With HSE06, we obtain for Ga on Si's site next to interstitial O in 4H-SiC (P63mc) (4H polytype, charge 0, spin 1/2, on the quasi-cubic site of Si, about Cs symmetry, nucleus: C with 4 Si at 1.86 to 1.90 Å, 2.83 Å from the atom with the most spin, mean of 2 alike) a ¹³C hyperfine A-tensor eigenvalue closest to zero of 16.7 MHz, a ¹³C hyperfine tensor eigenvalue with the second-largest absolute value of 17.0 MHz, an A(¹³C) principal value (largest in magnitude) of 28.2 MHz and a core-polarization contribution to the ¹³C isotropic hyperfine coupling constant of -3.46 MHz. Calculations on a Mg_{C}-O_{C} pair in cubic diamond (C) (charge 0, spin 1, about Cs symmetry, nucleus: C with 4 C at 1.53 to 1.55 Å, 2.32 Å from the atom with the most spin, mean of 2 alike) with HSE06 (remark: the ground state is unsure) yield a ¹³C hyperfine A-tensor eigenvalue closest to zero of 19.0 MHz, a ¹³C hyperfine tensor eigenvalue with the second-largest absolute value of 19.1 MHz, an A(¹³C) principal value (largest in magnitude) of 26.9 MHz and a core-polarization contribution to the ¹³C isotropic hyperfine coupling constant of -2.21 MHz. With HSE06, we obtain for C on O's site next to Ta on Hf's site in HfO2 (Pca21) (charge 0, spin 1/2, on the O site with 3 Hf at a mean 2.10 Å, about C1 symmetry, nucleus: C with 1 Ta at 1.96 Å and 2 Hf at 2.23 to 2.24 Å, part of the defect and with the most spin) (remark: this charge is never the stable one; the electron may be partly the host's own) a ¹³C hyperfine A-tensor eigenvalue closest to zero of -20.1 MHz, a ¹³C hyperfine tensor eigenvalue with the second-largest absolute value of -20.7 MHz, an A(¹³C) principal value (largest in magnitude) of 141 MHz and a core-polarization contribution to the ¹³C isotropic hyperfine coupling constant of -62.8 MHz. Calculations on a C_{O}-Mg_{Hf} pair in HfZrO4 (Pc) (polar orthorhombic phase, Hf and Zr in alternate (001) planes, charge +1, spin 1/2, on the O site with 2 Hf and 1 Zr at a mean 2.11 Å, about C1 symmetry, nucleus: C with 2 O at 1.38 to 1.41 Å, 1 Mg at 2.23 Å and 1 Hf at 2.26 Å, part of the defect and with the most spin) with HSE06 (remark: this charge is never the stable one) yield a ¹³C hyperfine A-tensor eigenvalue closest to zero of 9.21 MHz, a ¹³C hyperfine tensor eigenvalue with the second-largest absolute value of 12.0 MHz, an A(¹³C) principal value (largest in magnitude) of 194 MHz and a core-polarization contribution to the ¹³C isotropic hyperfine coupling constant of -68.8 MHz.